Simulation summary

Formula, Symmetry, Theory, Remark, Bulk elastic modulus [GPa]
BaAuCu, #187, HSE06, -, 43
MgBeSi2As4, #82, PBEsol, -, 71
RbYIn2I6, #146, PET-MAD-S 1.6 (machine-learned potential), -, 10
Ti2Au3, P4/nmm, PBEsol, -, 171
AgCuSc2Se4, #121, PET-MAD-S 1.6+D3(BJ) (machine-learned potential), -, 59
B3P2Sb, P3m1, PET-OMAD-S (machine-learned potential), -, 137
BaAgGa3, #107, PET-OMAD-S (machine-learned potential), -, 54
TaV2N3, #186, MACE-MPA-0 (machine-learned potential), doubtful: it relaxed to a cell whose proportions differ from the given one's by over 8%, 202
CaPt3P, P4mm, PBEsol, -, 162
ordered Cs0.5Rb0.5PbI3, #31, r2SCAN, -, 13
ordered YZn2Al0.5Ga1.5, #21, MACE-MPA-0 (machine-learned potential), -, 85
Ag2HgSnSSe3, Cm, PET-OMAD-S (machine-learned potential), -, 52
AgAuSn, #166, PET-MAD-S 1.6 (machine-learned potential), -, 64
MgY2HfO6, #148, PBEsol, -, 114
TaAlSi, Fdd2, PBEsol, -, 169
ordered Cd0.8Hg0.2O, #87, MACE-MPA-0 (machine-learned potential), -, 119